orthorhombic Sr2Ta2O7 (strontium pyrotantalate) (Cmcm), neutral strontium-site vacancy (VSr), Wyckoff 4c, x = 0, y = 0.55, z = 0.25, strontium-rich by DFT-r2SCAN => formation energy without structural relaxation 10.65 eV
tetragonal RbCu4Se3 (P4/mmm), neutral selenium-site vacancy (VSe), Wyckoff position 1b (0, 0, 0.5), in the Se-rich limit by DFT-r2SCAN => formation energy without structural relaxation 2.78 eV, net magnetic moment change Δμ 0.0 μB
orthorhombic Ti4InN (Cmcm), neutral titanium-site vacancy (VTi), 8f (0, 0.2, 0.5), under titanium-rich growth conditions by DFT-r2SCAN => formation energy without structural relaxation 2.06 eV, net magnetic moment change Δμ 0.6 μB
rhombohedral BiAlO3 (R3c), neutral Al vacancy, Al-rich by DFT-r2SCAN => formation energy without structural relaxation 14.07 eV, net magnetic moment change Δμ 1 μB
BaIn6 (P4/nbm), neutral In vacancy, site 4g at 0.25 0.25 0.16, In-rich by DFT-r2SCAN (remark: Another defect let the crystal relax to a form that is 5 meV per atom lower, so the crystal may be unstable, though in a metal so small a gain may come from the sampling of k-points) => formation energy without structural relaxation 1.37 eV
orthorhombic YMn2SiN (Cmcm), neutral manganese-site vacancy (VMn), μ_Mn at the Mn-rich limit by DFT-r2SCAN => formation energy without structural relaxation 2.33 eV, net magnetic moment change Δμ 4 μB
orthorhombic Nb4V2Si5 (Ibam), neutral silicon-site vacancy (v_Si), under Si-rich conditions, 8j site with fractional coordinates 0.08, 0.57, 0 by DFT-r2SCAN => formation energy without structural relaxation 2.68 eV, net magnetic moment change Δμ 0.0 μB
AgMg2GaS4 (I-42m), neutral Ga vacancy, Ga-rich by DFT-r2SCAN => formation energy without structural relaxation 6.27 eV, net magnetic moment change Δμ 1 μB
monoclinic Sm4Mg3Co2 (P2/m), neutral cobalt-site vacancy (VCo), μ_Co at the Co-rich limit by DFT-r2SCAN => formation energy without structural relaxation 0.59 eV, change in net magnetisation with 4f moments omitted 1.8 μB
cubic Sc4Ru7Ge6 (Im-3m), neutral ruthenium-site vacancy (VRu), Wyckoff 12d, x = 0.25, y = 0, z = 0.5, ruthenium-rich growth by DFT-r2SCAN => formation energy without structural relaxation 1.69 eV, net magnetic moment change Δμ 0.0 μB
rocksalt scandium monoselenide, neutral scandium-site vacancy (VSc), μ_Sc at the Sc-rich limit by DFT-r2SCAN => formation energy without structural relaxation 0.42 eV, net magnetic moment change Δμ 0.0 μB
claudetite (As2O3) (P21/c), neutral As vacancy, site 4e at 0.16 0.15 0.15, As-rich by r2SCAN+rVV10 => formation energy without structural relaxation 7.58 eV, net magnetic moment change Δμ 1 μB